When tetragonal La₃AuN₃ (lanthanum gold nitride) [P4/mmm, tetragonal] is calculated with DFT-HSE06, the calculated VBM–CBM gap is 0.00 eV.
When chalcopyrite magnesium germanium diarsenide (at 2 GPa) is calculated with PBEsol+SOC, the calculated lowest direct band-gap energy E_dir is 0.836 eV.
We ran HSE06+D3 on orthorhombic NOCl (Tilden's reagent) [Pnma, orthorhombic] and found that its calculated VBM–CBM gap is 2.69 eV.
We ran DFT-HSE06 on Fe3CoPtNi7 [Pmmm] (+0.5% biaxial strain in the (001) plane) and found that its density of states within about 0.4 eV of the Fermi energy is 0.198 states/eV per atom, its spin polarization ratio near the Fermi energy is -3.40 %, its maximum spin magnetic moment on a single atom is 3.527 Bohr magnetons, its strain energy is 0.412 meV atom⁻¹ and its average in-plane stress (tensile positive) is 1.075 GPa.
When monoclinic SnHgPb₂TeSe₃ [Pm, monoclinic] (at 1.5 GPa) is calculated with DFT-r2SCAN, the maximum distance from Te to its first-shell neighbors is 3.360 Å and the change in cell volume is -3.564 %.
When trigonal CuAu₂In₂ intermetallic [P-3m1, trigonal] is calculated with DFT-PBEsol, the cell volume per atom is 19.4 Å³ per atom.
When Pb2TiO4 [I4/mmm] is calculated with DFT-r2SCAN, the formation energy per atom is -2.13 eV per atom.
We ran HSE06+D3 on orthorhombic VNO₂F₆ [Cmmm, orthorhombic] and found that its unit-cell parameter a is 7.081 Å, its unit cell dimension b is 6.736 Å, its c-axis length is 5.464 Å, its ρ is 2.688 g/cm^3 and its average nearest-neighbor distance is 1.578 Å.